When the (0001) surface of AlN with an F : top-Al ratio of 3 : 4, loaded with 4.0 HF/nm² (A = 1.00 nm² per surface cell) is calculated with r²SCAN+rVV10 (remark: a rebuilt layer, which a real surface needn't reach; from a provisional projection; the polar slab has an unscreened field), the mean H-N ICOHP (added H bonded to 1 N) is -8.80 eV and the mean H-N bond order ICOBI (added H bonded to 1 N) is 0.83. When CHCCHC* → CCHC* + CH* on Ir(111) precovered with 5.8 O atoms/nm² (lateral cell area: 1.03 nm²) is calculated with harmonic transition-state theory on RPBE//rev-vdW-DF2 (remark: the barrier may be too high, as the path starts above the reactants' lowest state; the layer rearranges into a higher form than its reference, and a lower one may exist), the log10 of the forward rate constant in s⁻¹ (200 °C) is -4.7, the log10 of the forward rate constant in s⁻¹ (300 °C) is -1.6, the log10 of the forward rate constant in s⁻¹ (400 °C) is 0.5 and the log10 of the backward rate constant in s⁻¹ (300 °C, per site at unit coverages) is -0.8. When an In atom (bonded to 6 O at 2.12 to 2.30 Å) (the higher in coupling of 2 such) in amorphous mixed oxide of indium, gallium and zinc in the atomic proportions 2:1:3 (quenched structure 3, no defects) is calculated with r2SCAN (remark: such values missed their lab check, which had only other elements; a learned potential made the glass), the quadrupole coupling C_Q of ¹¹⁵In is 221 MHz and the field-gradient asymmetry η is 0.09. We ran PBEsol on grain-boundary diffusion of Mo along the (202̄1)[12̄10] symmetric tilt boundary of hcp Ru (remark: the same calculation in r2SCAN missed its lab check) and found that its activation energy including any defect formation (along [1-210]) is 3.27 eV, its activation energy including any defect formation (along [10-1-4]) is 4.64 eV, its activation energy in the easiest direction minus the bulk's is -2.29 eV and its activation energy in the easiest direction minus the bulk's, plus the segregation energy is -2.51 eV. When a shorted capacitor with a tetragonal PbTiO₃ (001) ferroelectric layer (P4mm) on SrRuO₃(001) and under SrMoO₃(001), each electrode SrO-terminated at the film (17 cation planes thick, ending in TiO2, cubic perovskite SrRuO3 and cubic perovskite SrMoO3 strained to fit the film, abrupt single-domain model, polarized away from the top interface, reached by spontaneous reversal from the opposite polarity, planes counted from the interface that the polarization points away from) is calculated with r²SCAN+rVV10 (remark: not checked against measurements), the out-of-plane polar cation-anion offset in cation plane 1 is 0.28 Å, the out-of-plane polar cation-anion offset in cation plane 2 is 0.31 Å, the out-of-plane polar cation-anion offset in cation plane 3 is 0.25 Å, the out-of-plane polar cation-anion offset in cation plane 4 is 0.31 Å, the out-of-plane polar cation-anion offset in cation plane 5 is 0.25 Å and the out-of-plane polar cation-anion offset in cation plane 6 is 0.32 Å. When Li on Zn's site next to Li on Zn's site in InGaZnO4 in P2/m (Ga and Zn ordered in rows, charge -1, spin 1/2, about Cs symmetry, nucleus: Ga with 5 O at 1.88 to 2.12 Å, 1.89 Å from the atom with the most spin) is calculated with HSE06 (remark: the isotropic part lacks core polarization), the isotropic ⁶⁹Ga hyperfine coupling a is -103 MHz and the axial ⁶⁹Ga hyperfine coupling b (A∥ = a + 2b) is -1.05 MHz. We ran DD-r²SCAN + one-dimensional multiphonon theory with HSE06 coupling on antisite Si on the C sublattice neighboring an interstitial F atom in 4H-SiC (at a hexagonal (h) C lattice site, total spin moment 0 μB in the +1 charge state and 1 μB in the 0 charge state, a metastable rather than ground state in the +1 charge state) (remark: one charge is never the lowest (negative U); the carrier changes its orbital on the way; one vibration describes it poorly; from an extrapolated curve; other routes probably dominate; such values missed their lab check badly, and real capture can be far faster) and found that its direct multiphonon capture cross-section at 300 K (electron capture at charge +1) is 1.8e-14 cm². When a La atom occupying a Hf lattice site neighboring a Zr atom occupying a Hf lattice site in o-HfO₂ in Pca2₁ (charge 0, spin 1/2, about C1 symmetry, nucleus: Hf with 7 O at 2.03 to 2.26 Å, 4.01 Å from the atom with the most spin) is calculated with r²SCAN on HSE06 geometries (remark: a lower, rearranged state exists; the electron may be partly the host's own), the net spin on the atom (in its Voronoi cell) is 0.007 electrons.